| formula | space group | theory | bulk elastic modulus [GPa] |
|---|---|---|---|
| CoNi3Mn2 | P3m1 | MACE-MPA-0 (machine-learned potential) | 173 |
| tetragonal C3HfNbTi | I4mm | GGA-PBEsol | 276 |